Calculated properties

Formula	Symmetry	Case	Theory	Mean density of states in a window of roughly ±0.4 eV centred on EF [states/eV per atom]
NbMoSe3Te	P3m1	neutral point defect V_Se (site 2 of 3), periodic cell with 24 atoms	DFT (LDA)	0.317